Computed values

| Formula | Space group | Theory | Remark | Result |
|---|---|---|---|---|
| I4/mcm TiSb2(101) on Fm-3m SrS(100) | - | r²SCAN+rVV10 | this method failed a lab check: work of separation | work of separation W_sep 0.605 J m⁻² |
| In1 Li1 O4 Zn2 | R-3m, rhombohedral | r²SCAN | - | heat of formation -1.76 eV per atom |
| ilmenite-type CaSnO3(01-12) on top of c-BN(100) | - | r²SCAN+rVV10 with HSE06 band edges | - | valence band lineup (CaSnO3 measured from BN) -2.76 eV; conduction band lineup (CaSnO3 measured from BN) -3.74 eV |
| Nb3 Si4 Y2 | Pnma, orthorhombic | r²SCAN | - | modulus of elasticity in shear 101 GPa; elastic modulus 246 GPa |
| O12 Pb4 Ti3 Zr1 | I4mm, tetragonal | r²SCAN | - | heat of formation -2.58 eV per atom |
| Ni3 Ta2 Zn1 | P63/mmc, hexagonal | r²SCAN | - | modulus of elasticity in shear 98 GPa; elastic modulus 256 GPa |
| P42/mnm SnO2(100) on P-3m1 MgBr2(0001) | - | r²SCAN+rVV10 with HSE06 band edges | - | valence band lineup (SnO2 measured from MgBr2) -0.842 eV; conduction band lineup (SnO2 measured from MgBr2) -3.45 eV |
| O8 Sr2 Tl3 Y1 | Pmc21, orthorhombic | HSE06 | - | computed min. direct gap 1.91 eV |